Simulation summary

DFT-LDA predicts that the Bi$_\text{Sb}$ defect in orthorhombic MgCuSb (space group #36) (1 out of 8) has a N(E) within ~0.4 eV of E$_F$ of 0.180 states/eV per atom.

MVS predicts that Hf2ZrNi (space group P4/mmm) has a N(E) within ~0.4 eV of E$_F$ of 0.929 states/eV per atom.

optB86b-vdW gives cubic triiron aluminide (space group #225) a N(E) within ~0.4 eV of E$_F$ of 1.062 states/eV per atom, a spin polarization P close to the Fermi level of -23.03 % and a maximum local spin moment of 2.317 Bohr magnetons. Measurements on Fe3Al (Fm-3m) find an ordered moment of 2.18 μB (DO3, for Fe, 300 K, Fe_II site, spin moment, corrected to perfect atomic order).

HISS predicts that the W$_\text{Mo}$[0] defect in cubic WMo$_3$ (space group #223) (32-atom host supercell) has a N(E) within ~0.4 eV of E$_F$ of 0.341 states/eV per atom.

optPBE-vdW gives the I$_\text{Cl}$ defect in monoclinic Rb$_2$WF$_4$Cl$_2$ (space group #12) (1 out of 8) a N(E) within ~0.4 eV of E$_F$ of 0.758 states/eV per atom.

DFT (r2SCAN) gives the Al$_\text{W}$[0] defect (site 3 of 4) in trigonal NbW$_4$AlN$_6$ (space group #156) (48-atom host supercell) a N(E) within ~0.4 eV of E$_F$ of 0.468 states/eV per atom.

vdW-DF2 predicts that Ba4AgZn (space group P4/mmm) has a N(E) within ~0.4 eV of E$_F$ of 1.082 states/eV per atom.

DFT (r2SCAN) predicts that the Mg$_\text{Ca}$ defect in orthorhombic CaTi$_2$O$_4$ (space group #63) (1 out of 6) has a N(E) within ~0.4 eV of E$_F$ of 0.417 states/eV per atom.

HISS predicts that the V$_\text{Ga}$[0] defect in orthorhombic Zr$_3$GaO (space group #63) (30-atom host supercell) has a N(E) within ~0.4 eV of E$_F$ of 0.436 states/eV per atom.

BEEF-vdW predicts that the V$_\text{Au}$[0] defect (next to 6 Ba and 1 Pd) in rhombohedral Ba$_6$PdAu$_2$Ag (space group #146) (30-atom host supercell) has a N(E) within ~0.4 eV of E$_F$ of 0.780 states/eV per atom.

MS0 gives monoclinic ScHf$_2$ZrN$_4$ (space group #10) a N(E) within ~0.4 eV of E$_F$ of 0.276 states/eV per atom.

r²SCAN+SOC predicts that Zr substituting for La in LaY2AlC (space group P2/m) (1 in 6) has a N(E) within ~0.4 eV of E$_F$ of 0.382 states/eV per atom.

r²SCAN-L gives the Te$_\text{W}$[0] defect (site 1 of 2) in orthorhombic W$_2$TiMoTe$_8$ (space group #25) (24-atom host supercell) a N(E) within ~0.4 eV of E$_F$ of 0.580 states/eV per atom.

DFT (r2SCAN) predicts that Mo substituting for Nb (7-fold site) in Nb5Se4 (space group I4/m) (1 in 15) has a N(E) within ~0.4 eV of E$_F$ of 0.551 states/eV per atom.

HSE06+D3(BJ) predicts that the I$_\text{Ru}$[0] defect in hexagonal ruthenium(III) iodide (space group #193) (24-atom host supercell) has a N(E) within ~0.4 eV of E$_F$ of 0.260 states/eV per atom.

DFT-LDA predicts that the C$_\text{As}$ defect in monoclinic In$_3$AlN$_3$As (space group #6) (1 out of 4) (remark: doubtful: the cells may differ in a second way, such as a distortion that only some of them made, so their differences needn't come from the stated change) has a N(E) within ~0.4 eV of E$_F$ of 0.074 states/eV per atom.

OFR2 predicts that TaN (space group P-62m) has a N(E) within ~0.4 eV of E$_F$ of 0.111 states/eV per atom.

DFT (r2SCAN) gives orthorhombic Y$_2$Au (space group #62) a N(E) within ~0.4 eV of E$_F$ of 0.793 states/eV per atom.

TM predicts that the Cd$_\text{Ag}$ defect in tetragonal Pd$_6$AgSb (space group #123) (1 out of 4) has a N(E) within ~0.4 eV of E$_F$ of 0.782 states/eV per atom.

DFT (r2SCAN) gives the V$_\text{Rh}$[0] defect in tetragonal Hf$_3$ZrRh$_2$ (space group #123) (24-atom host supercell) a N(E) within ~0.4 eV of E$_F$ of 0.827 states/eV per atom.

DFT-LDA gives the Se$_\text{P}$ defect in trigonal BaSrPd$_2$P$_2$ (space group #164) (1 out of 8) a N(E) within ~0.4 eV of E$_F$ of 0.562 states/eV per atom.

r²SCAN+SOC gives cubic NiAu$_7$ (space group #225) (remark: doubtful) a N(E) within ~0.4 eV of E$_F$ of 0.475 states/eV per atom.

AM05 gives a neutral N vacancy (site 2 of 3) in ZrTi7N8 (space group Cmmm) (32-atom cell) a N(E) within ~0.4 eV of E$_F$ of 0.419 states/eV per atom.

DFT (PBEsol) predicts that the Rh$_\text{Co}$ defect in B2 cobalt aluminide (space group #221) (1 out of 16) has a N(E) within ~0.4 eV of E$_F$ of 0.470 states/eV per atom.